compound; symmetry; functional; volume [Å³ per atom]
Sr3Ir2Ga4; C2/m; r2SCAN meta-GGA; 23.7
W3Ge; Pm-3n; r2SCAN meta-GGA; 15.3